crystal, space group, case, theory, remark, result
niobium mononitride, P-6m2, "In diffusing by the vacancy mechanism, occupying the N lattice site, associated with a missing N atom", DFT-r2SCAN, -, net Bader charge of the In atom in the transition state -0.23 e; transition-state indium magnetic moment 0.01 μB; saddle-point relaxation volume 21.7 Å³; shortest In-N interatomic distance at the saddle point 2.15 Å; shortest In-Nb interatomic distance at the saddle point 2.40 Å
the gas-phase dissociative electron attachment e⁻ + In(iPr)2 → In(iPr) + iPr⁻, -, -, CCSD(T)//ωB97X-D3(BJ), not checked against measurements, thermochemical threshold Eth(0 K) 1.01 eV
elemental silicon, -, "defect pair of a S substitutional and F in an interstitial position, charge 0, spin 1/2, about Cs symmetry, nucleus: F with 1 Si at 1.62 Å, part of the defect, 3.24 Å from the atom with the most spin", DD-PBE0 on HSE06 geometries, "probably depends on the cell's size; sensitive to the k-mesh; rough, as it's sensitive to the k-mesh", a_iso(¹⁹F) 36.6 MHz; anisotropic ¹⁹F hyperfine constant b (A∥ = a + 2b) 3.03 MHz
OH-terminated amorphous HfO2 (6.7 OH nm⁻²), -, "Cl atom (bonded to Hf of the surface) of reacted SiMe2Cl2 (split into C2H6ClSi (on O) and Cl (on Hf)), adsorbed at an areal density of 0.84/nm²", r2SCAN ΔSCF on r2SCAN+rVV10 geometries, "its lab check passed, but had no case like this; one small patch, and a learned potential made the glass; other products may be lower", "Cl 2p3/2 core-level binding energy (CLBE, from the surface's pre-adsorption vacuum level, aligned to one measured peak) 202.81 eV"